DFT results

With GGA-PBEsol, we obtain for a germanium atom occupying a bismuth lattice site (GeBi) (11-fold site) in a sheet of CuBi (sublattice concentration 1/16) (remark: doubtful) a workfunction of 3.83 eV.

With r²SCAN, we obtain for the (100) facet of tetragonal LaPtAlSi2 in I4mm (10.9 Å thin film) a workfunction of 3.82 eV.

Calculations on the (110) surface of Co2PdAl3 in P4/mmm (7.9 Å film) with r2SCAN+rVV10 yield a workfunction of 4.97 eV.

With r²SCAN, we obtain for the (10-10) surface of Sc2AsS in R-3m (10.8 Å film) a workfunction of 3.84 eV.

Calculations on the (11-20) surface of UCu2As2 in P-3m1 (6.0 Å film) with PBEsol+SOC yield a workfunction of 3.84 eV.

With HSE12s+SOC, we obtain for the (110) facet of cubic PtGaGe in F-43m (4.2 Å thin film) a workfunction of 4.67 eV.

Calculations on the (11-20) surface of CaRhSb2 in R3m (4.3 Å film) with GGA-PBEsol yield a workfunction of 4.25 eV.

Calculations on the (100) facet of tetragonal Hf4TiN5 in I4/m (14.1 Å thin film) with MS1 yield a workfunction of 2.25 eV.